First-principles data

Within DFT-HSE06, O_N (site 8 of 8) in YScN2 (yttrium scandium nitride) (R3m) (substituted fraction x = 1/24) (remark: doubtful: it includes the strain energy of another functional's geometry) is found to have a substitution energy of -3.15 eV. Within r2SCAN+D3(BJ), Y_La (site 1 of 2) in α-La2W2O9 (substituted fraction x = 1/4) is found to have a substitution energy of 0.59 eV. Within DFT-PBEsol, intermetallic CaLa3Pt8 (Cm) is found to have a density of states within about 0.4 eV of the Fermi energy of 0.533 states/eV per atom. The (001) facet of intermetallic CoNi5 (P2/m) (6.0 Å thick) was studied in DFT-r2SCAN, where its magnetic moment equals 0.96 Bohr magnetons per atom. Ti_Si (q = 0) in TiPd5Si (titanium palladium silicide) (P4/mmm) (28-atom supercell, elemental reference states) was studied in r2SCAN+SOC (remark: doubtful: it includes the strain energy of another functional's geometry), where its ΔEf equals 1.42 eV. Within DFT-PBEsol, the (001) facet of alpha-BaCu2Se2 (10.6 Å thick) is found to have an ionization energy of 2.98 eV. The (100) facet of LiAgSO4 (I-4) (5.1 Å thick) was studied in MS0, where its ionization energy equals 6.75 eV. Within DFT-HSE06, Sc_Zr (4-fold site) in intermetallic Zr5Ni4Al (P4/m) (substituted fraction x = 1/15) is found to have a substitution energy of -0.26 eV.